Relaxed structures from a DFT study of a layer of atomic F on the Rh(100) surface; 5.2 F atoms/nm²

They can include metastable forms, forms that only their symmetry keeps from distorting, and reference structures, such as a clean host or a free molecule. Many lattices were held, and may come from another functional. Learned potentials proposed many of the starting structures, and made any amorphous part.

A slab (3 F and 48 Rh atoms), relaxed in rev-vdW-DF2 with the first 16 atoms held:
51
Lattice="7.6136 0 0 0 7.6136 0 0 0 23" pbc="T T F"
Rh 1.903 0 5.5
Rh 5.71 0 5.5
Rh 0 1.903 5.5
Rh 3.807 1.903 5.5
Rh 1.903 3.807 5.5
Rh 5.71 3.807 5.5
Rh 0 5.71 5.5
Rh 3.807 5.71 5.5
Rh 0 0 7.403
Rh 3.807 0 7.403
Rh 1.903 1.903 7.403
Rh 5.71 1.903 7.403
Rh 0 3.807 7.403
Rh 3.807 3.807 7.403
Rh 1.903 5.71 7.403
Rh 5.71 5.71 7.403
Rh 5.711 -0.001 9.292
Rh 0.001 1.905 9.298
Rh 3.806 1.904 9.292
Rh 1.904 3.807 9.296
Rh 5.712 3.808 9.298
Rh 0 5.71 9.296
Rh 3.805 5.709 9.297
Rh 1.903 7.612 9.297
Rh 3.81 0.003 11.216
Rh 7.61 0.005 11.217
Rh 1.907 1.899 11.217
Rh 5.708 1.901 11.216
Rh 0 3.807 11.21
Rh 3.812 3.803 11.217
Rh 1.903 5.71 11.21
Rh 5.706 5.714 11.217
Rh 1.912 0.017 13.134
Rh 3.806 1.904 13.105
Rh 7.605 1.886 13.133
Rh 1.902 3.808 13.093
Rh 5.693 3.798 13.134
Rh 0.002 5.708 13.093
Rh 3.824 5.719 13.134
Rh 5.711 7.612 13.105
Rh 0.01 3.817 14.917
Rh 1.894 5.7 14.917
Rh 0.041 0.016 14.983
Rh 1.862 1.887 14.983
Rh 5.754 1.947 14.981
Rh 3.824 3.848 14.983
Rh 5.694 5.669 14.983
Rh 3.764 7.57 14.981
F 4.758 0.952 16.515
F 2.77 2.94 16.546
F 6.748 6.576 16.546

A slab (3 F and 48 Rh atoms), relaxed in rev-vdW-DF2 with the first 16 atoms held:
51
Lattice="7.6136 0 0 0 7.6136 0 0 0 23" pbc="T T F"
Rh 1.903 0 5.5
Rh 5.71 0 5.5
Rh 0 1.903 5.5
Rh 3.807 1.903 5.5
Rh 1.903 3.807 5.5
Rh 5.71 3.807 5.5
Rh 0 5.71 5.5
Rh 3.807 5.71 5.5
Rh 0 0 7.403
Rh 3.807 0 7.403
Rh 1.903 1.903 7.403
Rh 5.71 1.903 7.403
Rh 0 3.807 7.403
Rh 3.807 3.807 7.403
Rh 1.903 5.71 7.403
Rh 5.71 5.71 7.403
Rh 0.004 1.903 9.295
Rh 3.809 1.905 9.294
Rh 1.9 3.807 9.295
Rh 5.709 3.805 9.294
Rh 0.003 5.713 9.3
Rh 3.807 5.714 9.295
Rh 1.901 7.611 9.3
Rh 5.71 7.61 9.295
Rh 3.808 0.006 11.217
Rh 7.609 0.005 11.211
Rh 1.91 1.905 11.217
Rh 5.711 1.903 11.216
Rh 3.807 3.808 11.216
Rh 7.608 3.806 11.217
Rh 1.909 5.705 11.211
Rh 5.71 5.705 11.217
Rh 1.914 0.01 13.115
Rh 5.706 0.017 13.111
Rh 3.797 1.893 13.126
Rh 7.597 1.908 13.11
Rh 1.921 3.803 13.111
Rh 5.722 3.819 13.127
Rh 3.811 5.693 13.111
Rh 7.605 5.701 13.114
Rh 1.892 5.723 14.919
Rh 0.013 7.602 14.919
Rh 3.767 0.011 14.983
Rh 1.915 1.863 14.983
Rh 5.747 1.868 14.978
Rh 3.771 3.843 14.978
Rh 7.603 3.847 14.983
Rh 5.751 5.699 14.983
F 4.759 2.855 16.547
F 0.955 2.858 16.565
F 4.762 6.665 16.565

A slab (3 F and 48 Rh atoms), relaxed in rev-vdW-DF2 with the first 16 atoms held:
51
Lattice="7.6136 0 0 0 7.6136 0 0 0 23" pbc="T T F"
Rh 1.903 0 5.5
Rh 5.71 0 5.5
Rh 0 1.903 5.5
Rh 3.807 1.903 5.5
Rh 1.903 3.807 5.5
Rh 5.71 3.807 5.5
Rh 0 5.71 5.5
Rh 3.807 5.71 5.5
Rh 0 0 7.403
Rh 3.807 0 7.403
Rh 1.903 1.903 7.403
Rh 5.71 1.903 7.403
Rh 0 3.807 7.403
Rh 3.807 3.807 7.403
Rh 1.903 5.71 7.403
Rh 5.71 5.71 7.403
Rh 1.903 0.002 9.297
Rh 5.711 0.001 9.293
Rh 0.002 1.906 9.299
Rh 3.807 1.902 9.296
Rh 1.904 3.808 9.296
Rh 5.713 3.806 9.297
Rh 3.804 5.708 9.296
Rh 7.612 5.711 9.296
Rh 7.611 0 11.219
Rh 1.907 1.904 11.211
Rh 5.71 1.9 11.219
Rh 0.001 3.811 11.211
Rh 3.812 3.806 11.217
Rh 1.902 5.716 11.217
Rh 5.705 5.713 11.216
Rh 3.81 7.609 11.216
Rh 5.711 0.001 13.107
Rh 3.796 1.918 13.111
Rh 7.592 1.881 13.118
Rh 1.902 3.806 13.093
Rh 5.691 3.811 13.136
Rh 0.015 5.699 13.111
Rh 3.834 5.737 13.13
Rh 1.907 7.595 13.136
Rh 1.888 1.912 14.921
Rh 0.009 3.791 14.921
Rh 0.043 0.038 14.985
Rh 5.748 1.946 14.985
Rh 3.82 3.78 14.974
Rh 1.877 5.723 14.974
Rh 5.7 5.671 14.977
Rh 3.767 7.603 14.977
F 4.712 1.006 16.541
F 6.716 6.616 16.541
F 2.792 4.695 16.565

A slab (3 F and 48 Rh atoms), relaxed in rev-vdW-DF2 with the first 16 atoms held:
51
Lattice="7.6136 0 0 0 7.6136 0 0 0 23" pbc="T T F"
Rh 1.903 0 5.5
Rh 5.71 0 5.5
Rh 0 1.903 5.5
Rh 3.807 1.903 5.5
Rh 1.903 3.807 5.5
Rh 5.71 3.807 5.5
Rh 0 5.71 5.5
Rh 3.807 5.71 5.5
Rh 0 0 7.403
Rh 3.807 0 7.403
Rh 1.903 1.903 7.403
Rh 5.71 1.903 7.403
Rh 0 3.807 7.403
Rh 3.807 3.807 7.403
Rh 1.903 5.71 7.403
Rh 5.71 5.71 7.403
Rh 1.903 0.001 9.293
Rh 0.003 1.906 9.293
Rh 3.809 1.904 9.296
Rh 1.904 3.81 9.301
Rh 5.709 3.808 9.298
Rh 3.804 5.706 9.3
Rh 7.613 5.708 9.295
Rh 5.708 7.613 9.291
Rh 3.809 0.001 11.216
Rh 7.609 0.003 11.222
Rh 1.902 1.895 11.217
Rh 5.718 1.894 11.214
Rh 3.81 3.802 11.212
Rh 7.611 3.804 11.211
Rh 1.896 5.722 11.208
Rh 5.713 5.721 11.218
Rh 5.723 0.005 13.125
Rh 3.79 1.897 13.105
Rh 7.589 1.882 13.135
Rh 1.895 3.794 13.09
Rh 5.714 3.803 13.11
Rh 0.007 5.724 13.118
Rh 3.827 5.734 13.113
Rh 1.908 7.611 13.131
Rh 0.014 3.814 14.919
Rh 3.794 3.818 14.911
Rh 1.916 5.676 14.922
Rh 1.954 1.983 14.972
Rh 5.723 1.967 14.985
Rh 5.65 5.632 14.974
Rh 0.021 7.601 15.045
Rh 3.77 7.572 14.98
F 4.726 0.983 16.536
F 1.04 1.072 16.58
F 6.655 6.469 16.561

A slab (3 F and 48 Rh atoms), relaxed in rev-vdW-DF2 with the first 16 atoms held:
51
Lattice="7.6136 0 0 0 7.6136 0 0 0 23" pbc="T T F"
Rh 1.903 0 5.5
Rh 5.71 0 5.5
Rh 0 1.903 5.5
Rh 3.807 1.903 5.5
Rh 1.903 3.807 5.5
Rh 5.71 3.807 5.5
Rh 0 5.71 5.5
Rh 3.807 5.71 5.5
Rh 0 0 7.403
Rh 3.807 0 7.403
Rh 1.903 1.903 7.403
Rh 5.71 1.903 7.403
Rh 0 3.807 7.403
Rh 3.807 3.807 7.403
Rh 1.903 5.71 7.403
Rh 5.71 5.71 7.403
Rh 1.913 -0.001 9.306
Rh 5.71 0.003 9.312
Rh 0.006 1.903 9.298
Rh 3.803 1.913 9.293
Rh 1.903 3.805 9.297
Rh 5.711 3.81 9.307
Rh 0.009 5.711 9.293
Rh 3.802 5.699 9.292
Rh 0.028 0.007 11.214
Rh 3.746 0.005 11.163
Rh 1.901 1.912 11.226
Rh 5.721 1.933 11.2
Rh 0 3.802 11.208
Rh 3.816 3.807 11.227
Rh 1.906 5.705 11.216
Rh 5.733 5.678 11.182
F 5.367 7.529 12.695
Rh 0.01 1.904 13.119
Rh 1.906 3.816 13.097
Rh 5.709 3.808 13.136
Rh 0.033 5.701 13.092
Rh 1.939 7.609 13.126
Rh 3.768 1.937 13.152
Rh 3.809 5.688 13.19
Rh 6.528 7.58 14.415
Rh 1.839 1.809 14.991
Rh 0.07 3.791 14.953
Rh 3.647 3.794 15
Rh 1.891 5.725 14.96
Rh 3.838 7.585 15.065
Rh 5.679 2.208 15.183
Rh 5.634 5.396 15.242
Rh 0.643 7.503 16.047
F 4.691 1.066 16.654
F 6.782 6.153 16.861

A slab (3 F and 48 Rh atoms), relaxed in rev-vdW-DF2 with the first 16 atoms held:
51
Lattice="7.6136 0 0 0 7.6136 0 0 0 23" pbc="T T F"
Rh 1.903 0 5.5
Rh 5.71 0 5.5
Rh 0 1.903 5.5
Rh 3.807 1.903 5.5
Rh 1.903 3.807 5.5
Rh 5.71 3.807 5.5
Rh 0 5.71 5.5
Rh 3.807 5.71 5.5
Rh 0 0 7.403
Rh 3.807 0 7.403
Rh 1.903 1.903 7.403
Rh 5.71 1.903 7.403
Rh 0 3.807 7.403
Rh 3.807 3.807 7.403
Rh 1.903 5.71 7.403
Rh 5.71 5.71 7.403
Rh 1.902 0.001 9.297
Rh 5.71 0.001 9.306
Rh 0.007 1.906 9.297
Rh 3.805 1.894 9.289
Rh 1.91 3.809 9.307
Rh 5.709 3.807 9.313
Rh 0.006 5.709 9.296
Rh 3.803 5.717 9.292
Rh 0.007 0.005 11.204
Rh 1.909 1.889 11.226
Rh 5.723 1.871 11.192
Rh 0.033 3.798 11.221
Rh 3.743 3.804 11.15
Rh 1.902 5.722 11.223
Rh 5.727 5.751 11.195
Rh 3.809 7.612 11.231
F 5.365 3.816 12.668
Rh 1.912 0 13.119
Rh 0.005 1.89 13.129
Rh 1.94 3.812 13.107
Rh 0.02 5.706 13.099
Rh 5.725 7.606 13.103
Rh 3.764 1.859 13.181
Rh 3.813 5.781 13.197
Rh 6.498 3.795 14.416
Rh 0.085 0.004 14.962
Rh 1.829 2.023 14.996
Rh 3.867 3.824 14.979
Rh 1.873 5.65 14.962
Rh 3.573 7.57 15.114
Rh 5.671 1.59 15.159
Rh 5.647 5.996 15.171
Rh 0.612 3.899 16.055
F 4.405 1.004 16.735
F 6.753 5.277 16.851

A slab (3 F and 48 Rh atoms), relaxed in rev-vdW-DF2 with the first 16 atoms held:
51
Lattice="7.6136 0 0 0 7.6136 0 0 0 23" pbc="T T F"
Rh 1.903 0 5.5
Rh 5.71 0 5.5
Rh 0 1.903 5.5
Rh 3.807 1.903 5.5
Rh 1.903 3.807 5.5
Rh 5.71 3.807 5.5
Rh 0 5.71 5.5
Rh 3.807 5.71 5.5
Rh 0 0 7.403
Rh 3.807 0 7.403
Rh 1.903 1.903 7.403
Rh 5.71 1.903 7.403
Rh 0 3.807 7.403
Rh 3.807 3.807 7.403
Rh 1.903 5.71 7.403
Rh 5.71 5.71 7.403
Rh 1.894 0.001 9.305
Rh 0.005 1.915 9.292
Rh 3.798 1.903 9.293
Rh 1.904 3.808 9.297
Rh 5.71 3.805 9.307
Rh 0.004 5.7 9.293
Rh 3.8 5.711 9.298
Rh 5.711 7.611 9.312
Rh 1.904 1.908 11.218
Rh 5.689 1.933 11.184
Rh 3.807 3.808 11.208
Rh 7.604 3.805 11.228
Rh 1.904 5.701 11.224
Rh 5.699 5.679 11.198
Rh 0.062 7.612 11.163
Rh 3.778 7.607 11.214
F 6.05 0.041 12.692
Rh 1.867 0.004 13.126
Rh 3.781 1.909 13.096
Rh 1.901 3.794 13.097
Rh 5.711 3.809 13.136
Rh 3.788 5.706 13.115
Rh 7.606 1.921 13.188
Rh 0.043 5.672 13.154
Rh 4.894 0.013 14.415
Rh 1.915 1.886 14.959
Rh 0.16 3.811 15
Rh 3.737 3.825 14.953
Rh 1.965 5.8 14.992
Rh 7.58 0.027 15.065
Rh 5.781 2.206 15.225
Rh 5.749 5.393 15.199
Rh 3.164 0.105 16.044
F 6.736 6.546 16.66
F 4.638 1.461 16.852

A slab (3 F and 48 Rh atoms), relaxed in rev-vdW-DF2 with the first 16 atoms held:
51
Lattice="7.6136 0 0 0 7.6136 0 0 0 23" pbc="T T F"
Rh 1.903 0 5.5
Rh 5.71 0 5.5
Rh 0 1.903 5.5
Rh 3.807 1.903 5.5
Rh 1.903 3.807 5.5
Rh 5.71 3.807 5.5
Rh 0 5.71 5.5
Rh 3.807 5.71 5.5
Rh 0 0 7.403
Rh 3.807 0 7.403
Rh 1.903 1.903 7.403
Rh 5.71 1.903 7.403
Rh 0 3.807 7.403
Rh 3.807 3.807 7.403
Rh 1.903 5.71 7.403
Rh 5.71 5.71 7.403
Rh 1.891 0 9.295
Rh 5.716 0.005 9.286
Rh 0.004 1.91 9.297
Rh 3.806 1.894 9.304
Rh 1.904 3.808 9.303
Rh 5.713 3.797 9.292
Rh 3.805 5.703 9.317
Rh 7.606 5.708 9.304
Rh 3.782 0.042 11.174
Rh 7.605 0.01 11.222
Rh 1.892 1.911 11.207
Rh 5.713 1.897 11.218
Rh 0.008 3.8 11.235
Rh 3.804 3.781 11.211
Rh 1.879 5.717 11.221
Rh 5.766 5.69 11.161
F 4.175 5.981 12.729
Rh 1.853 0.025 13.136
Rh 3.796 1.885 13.074
Rh 7.599 1.903 13.139
Rh 5.712 3.785 13.147
Rh 1.931 3.85 13.117
Rh 7.596 5.715 13.101
Rh 5.754 0.059 13.188
Rh 2.993 5.795 14.511
Rh 1.859 1.934 14.961
Rh 3.852 3.557 15.034
Rh 0.057 3.878 14.951
Rh 0.05 7.596 15.011
Rh 5.933 2.024 15.097
Rh 5.616 5.618 15.055
Rh 3.857 0.362 15.226
Rh 1.214 5.707 16.061
F 6.665 6.563 16.715
F 4.997 1.191 16.77

A slab (3 F and 48 Rh atoms), relaxed in rev-vdW-DF2 with the first 16 atoms held:
51
Lattice="7.6136 0 0 0 7.6136 0 0 0 23" pbc="T T F"
Rh 1.903 0 5.5
Rh 5.71 0 5.5
Rh 0 1.903 5.5
Rh 3.807 1.903 5.5
Rh 1.903 3.807 5.5
Rh 5.71 3.807 5.5
Rh 0 5.71 5.5
Rh 3.807 5.71 5.5
Rh 0 0 7.403
Rh 3.807 0 7.403
Rh 1.903 1.903 7.403
Rh 5.71 1.903 7.403
Rh 0 3.807 7.403
Rh 3.807 3.807 7.403
Rh 1.903 5.71 7.403
Rh 5.71 5.71 7.403
Rh 1.903 0.003 9.311
Rh 5.71 0 9.291
Rh 0 1.903 9.295
Rh 3.811 1.904 9.295
Rh 1.903 3.808 9.319
Rh 5.718 3.806 9.311
Rh 3.809 5.706 9.295
Rh 7.611 5.715 9.288
Rh 1.921 1.867 11.194
Rh 5.719 1.893 11.225
Rh 3.845 3.803 11.212
Rh 7.565 3.822 11.171
Rh 1.914 5.748 11.19
Rh 5.703 5.716 11.227
Rh 3.83 7.607 11.204
Rh 7.595 7.613 11.217
F 1.653 3.773 12.702
Rh 1.928 0 13.059
Rh 3.833 1.917 13.116
Rh 5.746 3.805 13.13
Rh 7.601 5.746 13.146
Rh 5.681 7.603 13.111
Rh 7.575 1.817 13.168
Rh 3.832 5.709 13.167
Rh 2.753 3.773 14.535
Rh 5.734 1.997 15.018
Rh 0.117 3.798 14.961
Rh 5.684 5.625 15.006
Rh 3.797 7.599 15.005
Rh 7.397 0.029 15.094
Rh 1.767 1.585 15.077
Rh 1.812 5.994 15.052
Rh 4.512 3.81 16.112
F 4.583 1.058 16.627
F 6.689 6.519 16.686

A slab (3 F and 48 Rh atoms), relaxed in rev-vdW-DF2 with the first 16 atoms held:
51
Lattice="7.6136 0 0 0 7.6136 0 0 0 23" pbc="T T F"
Rh 1.903 0 5.5
Rh 5.71 0 5.5
Rh 0 1.903 5.5
Rh 3.807 1.903 5.5
Rh 1.903 3.807 5.5
Rh 5.71 3.807 5.5
Rh 0 5.71 5.5
Rh 3.807 5.71 5.5
Rh 0 0 7.403
Rh 3.807 0 7.403
Rh 1.903 1.903 7.403
Rh 5.71 1.903 7.403
Rh 0 3.807 7.403
Rh 3.807 3.807 7.403
Rh 1.903 5.71 7.403
Rh 5.71 5.71 7.403
Rh 1.905 0.006 9.292
Rh 0.002 1.897 9.312
Rh 3.806 1.905 9.289
Rh 1.904 3.797 9.295
Rh 5.71 3.811 9.299
Rh 0.003 5.704 9.319
Rh 3.796 5.707 9.307
Rh 5.702 7.611 9.292
Rh 3.802 0.012 11.217
Rh 7.584 0.05 11.19
Rh 1.911 1.899 11.223
Rh 5.697 1.913 11.208
Rh 3.811 3.791 11.225
Rh 7.603 3.766 11.202
Rh 1.972 5.699 11.163
Rh 5.665 5.709 11.217
F 0.313 5.85 12.637
Rh 5.655 0.018 13.092
Rh 3.807 1.912 13.122
Rh 7.585 1.866 13.14
Rh 1.921 3.783 13.137
Rh 5.696 3.794 13.129
Rh 3.777 5.736 13.14
Rh 1.93 0.06 13.181
Rh 6.795 5.754 14.376
Rh 5.694 1.949 15.016
Rh 2.027 1.955 14.998
Rh 3.834 3.913 14.985
Rh 1.811 5.688 14.981
Rh 3.775 7.55 15.027
Rh 0.07 3.563 15.08
Rh 0.111 0.277 15.259
Rh 5.114 5.742 16.042
F 4.517 1.225 16.584
F 6.655 7.053 16.864

A slab (3 F and 48 Rh atoms), relaxed in rev-vdW-DF2 with the first 16 atoms held:
51
Lattice="7.6136 0 0 0 7.6136 0 0 0 23" pbc="T T F"
Rh 1.903 0 5.5
Rh 5.71 0 5.5
Rh 0 1.903 5.5
Rh 3.807 1.903 5.5
Rh 1.903 3.807 5.5
Rh 5.71 3.807 5.5
Rh 0 5.71 5.5
Rh 3.807 5.71 5.5
Rh 0 0 7.403
Rh 3.807 0 7.403
Rh 1.903 1.903 7.403
Rh 5.71 1.903 7.403
Rh 0 3.807 7.403
Rh 3.807 3.807 7.403
Rh 1.903 5.71 7.403
Rh 5.71 5.71 7.403
Rh 5.717 0.001 9.307
Rh 3.813 1.902 9.297
Rh 7.609 1.91 9.292
Rh 1.904 3.806 9.305
Rh 5.709 3.807 9.297
Rh 3.814 5.713 9.297
Rh 7.612 5.7 9.289
Rh 1.902 7.613 9.313
Rh 7.549 7.608 11.149
Rh 1.922 1.947 11.193
Rh 5.709 1.916 11.223
Rh 0.002 3.806 11.232
Rh 3.814 3.814 11.205
Rh 1.915 5.679 11.194
Rh 5.715 5.697 11.227
Rh 3.84 7.605 11.221
F 1.554 0.046 12.665
Rh 5.746 0.005 13.107
Rh 3.829 1.902 13.099
Rh 1.917 3.799 13.103
Rh 5.719 3.81 13.119
Rh 3.806 5.7 13.132
Rh 0.003 1.977 13.199
Rh 7.575 5.67 13.178
Rh 2.686 7.612 14.413
Rh 0.059 0.018 14.98
Rh 5.68 1.846 14.963
Rh 3.893 3.811 14.962
Rh 5.635 5.832 14.995
Rh 7.381 3.77 15.113
Rh 1.837 2.196 15.179
Rh 1.869 5.401 15.154
Rh 4.416 0.095 16.052
F 0.599 4.825 16.732
F 2.945 1.471 16.852

A slab (3 F and 48 Rh atoms), relaxed in rev-vdW-DF2 with the first 16 atoms held:
51
Lattice="7.6136 0 0 0 7.6136 0 0 0 23" pbc="T T F"
Rh 1.903 0 5.5
Rh 5.71 0 5.5
Rh 0 1.903 5.5
Rh 3.807 1.903 5.5
Rh 1.903 3.807 5.5
Rh 5.71 3.807 5.5
Rh 0 5.71 5.5
Rh 3.807 5.71 5.5
Rh 0 0 7.403
Rh 3.807 0 7.403
Rh 1.903 1.903 7.403
Rh 5.71 1.903 7.403
Rh 0 3.807 7.403
Rh 3.807 3.807 7.403
Rh 1.903 5.71 7.403
Rh 5.71 5.71 7.403
Rh 5.718 0 9.292
Rh 0.011 1.905 9.305
Rh 3.804 1.908 9.319
Rh 1.903 3.815 9.295
Rh 5.711 3.801 9.3
Rh 0.001 5.707 9.29
Rh 3.805 5.716 9.312
Rh 1.903 7.606 9.293
Rh 1.835 1.915 11.162
Rh 5.757 1.903 11.216
Rh 3.817 3.844 11.204
Rh 7.609 3.821 11.224
Rh 1.895 5.713 11.223
Rh 5.723 5.698 11.208
Rh 0.004 7.6 11.217
Rh 3.838 7.561 11.19
F 3.491 1.746 12.638
Rh 0.031 1.876 13.14
Rh 1.886 3.828 13.135
Rh 5.723 3.817 13.126
Rh 3.834 5.74 13.139
Rh 7.611 5.7 13.122
Rh 5.762 7.595 13.095
Rh 1.875 7.547 13.183
Rh 4.621 1.863 14.375
Rh 0.033 0.061 15.026
Rh 1.994 1.923 14.98
Rh 7.586 3.7 14.984
Rh 1.775 5.651 15.002
Rh 5.727 5.662 15.016
Rh 3.734 4.052 15.084
Rh 3.698 7.333 15.248
Rh 6.307 1.87 16.038
F 6.902 6.389 16.585
F 4.768 0.555 16.858

A slab (3 F and 48 Rh atoms), relaxed in rev-vdW-DF2 with the first 16 atoms held:
51
Lattice="7.6136 0 0 0 7.6136 0 0 0 23" pbc="T T F"
Rh 1.903 0 5.5
Rh 5.71 0 5.5
Rh 0 1.903 5.5
Rh 3.807 1.903 5.5
Rh 1.903 3.807 5.5
Rh 5.71 3.807 5.5
Rh 0 5.71 5.5
Rh 3.807 5.71 5.5
Rh 0 0 7.403
Rh 3.807 0 7.403
Rh 1.903 1.903 7.403
Rh 5.71 1.903 7.403
Rh 0 3.807 7.403
Rh 3.807 3.807 7.403
Rh 1.903 5.71 7.403
Rh 5.71 5.71 7.403
Rh 1.901 0.002 9.326
Rh 0.002 1.9 9.326
Rh 3.849 1.912 9.274
Rh 5.718 3.8 9.321
Rh 1.916 3.851 9.276
Rh 3.795 5.718 9.322
Rh 7.603 5.667 9.275
Rh 5.669 7.605 9.276
Rh 2.081 2.082 11.063
Rh 7.434 7.434 11.07
Rh 3.803 0 11.289
Rh 5.712 1.899 11.29
Rh 7.609 3.798 11.291
Rh 3.85 3.852 11.279
Rh 1.895 5.715 11.287
Rh 5.663 5.669 11.283
F 0.954 0.956 12.27
Rh 3.785 1.885 13.187
Rh 1.876 3.797 13.18
Rh 5.655 3.825 13.228
Rh 0.015 5.722 13.182
Rh 5.723 7.613 13.211
Rh 3.874 5.688 13.251
Rh 7.39 2.071 13.482
Rh 2.107 7.441 13.478
Rh 1.897 1.911 15.043
Rh 3.748 3.767 15.045
Rh 0.014 7.613 15.043
Rh 1.931 5.599 15.135
Rh 5.72 5.729 15.1
Rh 5.634 1.968 15.221
Rh 0.024 3.861 15.206
Rh 3.842 7.537 15.232
F 4.76 0.935 16.812
F 6.771 4.979 16.764

A slab (3 F and 48 Rh atoms), relaxed in rev-vdW-DF2 with the first 16 atoms held:
51
Lattice="7.6136 0 0 0 7.6136 0 0 0 23" pbc="T T F"
Rh 1.903 0 5.5
Rh 5.71 0 5.5
Rh 0 1.903 5.5
Rh 3.807 1.903 5.5
Rh 1.903 3.807 5.5
Rh 5.71 3.807 5.5
Rh 0 5.71 5.5
Rh 3.807 5.71 5.5
Rh 0 0 7.403
Rh 3.807 0 7.403
Rh 1.903 1.903 7.403
Rh 5.71 1.903 7.403
Rh 0 3.807 7.403
Rh 3.807 3.807 7.403
Rh 1.903 5.71 7.403
Rh 5.71 5.71 7.403
Rh 1.899 0 9.293
Rh 5.71 0 9.296
Rh 0.002 1.907 9.3
Rh 3.81 1.905 9.291
Rh 1.903 3.804 9.3
Rh 5.71 3.806 9.299
Rh 0.003 5.709 9.297
Rh 3.811 5.71 9.291
Rh 1.915 1.896 11.205
Rh 5.703 1.896 11.221
Rh 3.806 3.809 11.214
Rh 7.612 3.812 11.211
Rh 1.915 5.714 11.211
Rh 5.704 5.717 11.22
Rh 3.803 7.61 11.224
Rh 7.611 7.613 11.217
Rh 1.903 0.004 13.111
Rh 3.804 1.882 13.129
Rh 7.593 1.883 13.12
Rh 1.899 3.821 13.096
Rh 5.696 3.81 13.094
Rh 3.785 5.739 13.149
Rh 7.589 5.712 13.109
Rh 5.727 7.607 13.118
Rh 1.872 1.931 14.921
Rh 0.013 3.797 14.915
Rh 3.793 3.804 14.921
Rh 3.762 0.013 15.041
Rh 7.595 0.038 14.983
Rh 5.763 1.958 14.968
Rh 5.766 5.647 14.97
Rh 1.897 5.656 14.982
F 4.44 1.469 16.501
F 4.572 6.298 16.525
F 0.943 6.662 16.565
